We ran r²SCAN on HSE06 geometries on a Cu-for-La substitution in hexagonal La<sub>2</sub>O<sub>3</sub> [P-3m1, #164] (charge +2, spin 1, about C1 symmetry, nucleus: La with 7 O at 2.29 to 2.70 Å, 2.69 Å from the atom with the most spin) (remark: a lower, rearranged state exists; the isotropic part lacks core polarization) and found that its ¹³⁹La Fermi contact hyperfine coupling is -3.52 MHz and its anisotropic ¹³⁹La hyperfine coupling constant b (A∥ = a + 2b) is 15.4 MHz.